initially unpassivated, dimerized diamond (100) in the symmetric (2×1) structure, after adsorbing 11.9 fluorine atoms per nm², cell area 1.01 nm² by r2SCAN+rVV10 (remark: r2SCAN+rVV10's magnetism here may be an artefact) => mean Bader charge of added F bonded to 1 C -0.65 e, mean F-C bond distance for added F coordinated to 1 C 1.352 Å
decomposition of surface-bound CH₃CH(CH₃)NCHCNC(CH₂)CH₃ to surface-bound CH₃CH(CH₃)NCHCNC(CH₂)CH₂ and hydrogen adatom on Ni(111) by harmonic transition-state theory on r2SCAN+rVV10//rev-vdW-DF2 (remark: the same calculation in rev-vdW-DF2 missed its lab check on barriers; its magnetic state may differ from rev-vdW-DF2's) => decadic logarithm of the forward rate coefficient in s⁻¹ at 200 °C 7.6, decadic logarithm of the forward rate coefficient in s⁻¹ at 300 °C 8.5, decadic logarithm of the forward rate coefficient in s⁻¹ at 400 °C 9.1, log10(k_rev/s⁻¹) at 300 °C, per site at unit coverages 7.2
amorphous In-Ga-Zn oxide (In:Ga:Zn = 1:1:4), O atom (neighbours Zn at 1.90 Å (which has 4 O), Zn at 1.95 Å (4 O), Zn at 1.97 Å (4 O), Zn at 2.10 Å (4 O); 3.32 Å from the defect) at an O vacancy holding one H (charge 0; as H on metal; the missing O was bonded to 4 Zn; nearest metals Zn at 1.5 Å, Zn at 2.3 Å, Zn at 2.9 Å, Zn at 3.1 Å and Zn at 3.2 Å) by LAK on r2SCAN geometries (remark: a learned potential made the glass; it may ionize in a larger cell; this form is never the stable one in HSE06) => integrated s spin density within the atom's PAW sphere 0.005 electrons, spin-up minus spin-down p occupancy of the atom's PAW sphere 0.035 electrons
one added water molecule (whole or as two hydroxyls) in amorphous InGaZnO4 of low density (5.24 g/cm³), at a site beside a void where it rests at charge 0 as two hydroxyls, with O bonded to Zn at 1.99 Å, Zn at 2.04 Å, In at 2.25 Å, and O bonded to Zn at 2.02 Å, In at 2.18 Å, Fermi level at the conduction band minimum, against water vapour by r²SCAN (remark: a learned potential made the glass; not checked against measurements, and a related check on crystals missed; without dispersion; one site in one model) => ΔE_f (charge 0) -1.14 eV
initially clean Ru(0001) with 1.3 H atoms added per nm², recoil ejection of H from the surface, outermost H atom with 3 H-Ru bonds to the surface, 3.067 eV recoil along the outward surface normal, 0.76 nm² cell, 0 K, single trajectory by r2SCAN molecular dynamics => outward z-displacement of H at time 2.29 fs 0.54 Å, outward z-displacement of H at time 5 fs 1.06 Å, outward z-displacement of H at time 8.83 fs 1.58 Å, outward z-displacement of H at time 13.66 fs 2.02 Å, outward z-displacement of H at time 22.12 fs 2.54 Å
unsaturated bond on a Ga atom bonded to three N atoms, close to the interface of Si₃N₄ on the polar faces of GaN, 0.6 Å into the GaN from interface 1, the Ga face, (0001), of GaN against Si3N4, total charge 0, reaction: Ga-H + H′2 → Ga-H′ + HH′ by HSE06 + transition-state theory with a kT/h prefactor (remark: one path at one site in one model; the H2 is bound to the site; not checked against measurements) => log10 k_f (k_f in s⁻¹, ZPE-corrected) at 125 °C 3.4, log10 k_f (k_f in s⁻¹, ZPE-corrected) at 400 °C 7.5
o-hafnium(IV) oxide in Pca2₁, F–N complex (F_O–N_O), most stable geometry for each charge state by DD-r2SCAN (remark: not checked against measurements) => relaxation volume in charge state -2 with the Fermi level at the valence band maximum 8.0 Å3, V_rel (q = -2, E_F = CBM) 4.4 Å3, ∂E^f/∂ε_biax, (001) plane, tensile ε > 0, q = -2, E_F = VBM -49 meV/%, dE^f/dε under [100] uniaxial tension, charge state -2, E_F = E_V 12 meV/%
gaseous FeF2, name: iron difluoride by ωB97X-D3(BJ) => Fe(center)–F(ligand) distance 1.761 Å, F–Fe–F interatomic angle 180 °
hexagonal cadmium(II) selenide, substitutional Ti impurity at the Cd site by HSE (remark: this method missed its lab check on levels) => ZPL of the conduction-band-to-defect transition (initial charge state +2) 1.14 eV, reorganisation energy λ for electron capture by a centre of charge +2 0.39 eV, average phonon energy for electron capture in charge state +2 25 meV, lower-bound Huang-Rhys factor for capture of an electron by the defect with charge +2 15.8, classical ΔE_b for nonradiative electron capture at charge +2 0.36 eV, luminescence peak if a centre of charge +2 captures an electron radiatively 0.75 eV
one Ca atom on suspended graphene bearing a triple-vacancy defect by HSE06+rVV10 on r2SCAN+rVV10 geometries (remark: not checked against measurements; leaving the opening costs more) => out-of-plane migration barrier through the layer from the landing site 2.04 eV
Mo on Al's site in a stack of amorphous Al2O3 between Mo(110) electrodes, 2.3 Å from the outermost electrode plane at interface 1, site bonded to 4 O, 8.9×10¹³ cm⁻² by HSE (remark: one site in one model; the defect moves or rebonds away from this site; includes another atom's leaving its site; includes a wider rearrangement of the stack; a hybrid's energy for a metal is a doubtful reference; not checked against measurements) => formation energy at the electrode's Fermi level (against bcc Mo and fcc Al) 2.61 eV
hydroxyl-covered wurtzite-type ZnO(0001) bearing 5.6 bridge-bonded OH groups per square nanometer, Al atom (in AlCl2; bonded to 2 Cl, and to 2 O of the surface) of the adsorbed product of the step O-H* + AlCl3 → O-AlCl2* + HCl, surface coverage 0.92 nm⁻² by PBEsol ΔSCF on r2SCAN+rVV10 geometries (remark: its lab check passed, but had no case like this; the slab has an unscreened polarization field; the slab's own field lowers the top's lines by roughly 0.2 eV against the substrate's; its calibration, in a metal, may not carry over; the product may have lower forms) => Al 2p3/2 core-level binding energy (CLBE, from the surface's pre-adsorption vacuum level, aligned to one measured peak) 77.27 eV
F at the Σ9 (221)[1-10] symmetric tilt grain boundary in fcc Rh, one solute atom per 0.87 nm² by r²SCAN (remark: only its sign was checked against measurements; the host has moments that may be an artifact) => Rice-Wang strengthening energy per solute atom (positive = strengthening, negative = embrittling), solute in its most stable site on either fracture surface -2.80 eV, ΔW_sep (solute at its lowest-energy fracture-surface site) -0.52 J/m²
an isolated pair of neutral Cd and Sn atoms, lowest electronic state found, positive if the Sn end is positive by scalar-relativistic r2SCAN => permanent dipole moment (PDM) at R = 0.35 Å -0.91 D, permanent dipole moment (PDM) at R = 0.4 Å -1.02 D, permanent dipole moment (PDM) at R = 0.45 Å -1.19 D, permanent dipole moment (PDM) at R = 0.5 Å -1.54 D, permanent dipole moment (PDM) at R = 0.6 Å 0.60 D, permanent dipole moment (PDM) at R = 0.7 Å 0.56 D
decomposition of surface-bound CH₂C(N)CH₂O to surface-bound CH₂C(CH₂)N and oxygen adatom on Cu(111) by r2SCAN+rVV10//rev-vdW-DF2 (remark: not checked against measurements) => energy of reaction with all species adsorbed separately 0.36 eV
Si–N bond cleavage in Si(NH₂)₂F-NHSiH₃ (silicon nitride cluster model) via acid hydrolysis with aqueous H₃O⁺, microsolvated by 6 extra waters, 1 mol/L etchant, associative route by LC-ωPBE-D3(BJ)/SMD//B3LYP-D4 (remark: this method missed its lab check) => ΔG of the reactant complex vs. separated reactants (25 °C) 1.5 kJ mol⁻¹, ΔG_TS1 relative to the sum of the isolated reactants (Si–O bond making, T = 25 °C) 15.3 kJ mol⁻¹, relative free energy ΔG of the adduct IM1 at 25 °C (separated reactants taken as zero) -17.6 kJ mol⁻¹, G(INT2, adduct) − G(separated reactants) at 25 °C -23.0 kJ mol⁻¹, free energy of the third transition state (2 hydrogen transfers) relative to the isolated reactants at 25 °C -24.3 kJ mol⁻¹, Gibbs free energy of the third intermediate (adduct) relative to the separated reactants at 25 °C -63.2 kJ mol⁻¹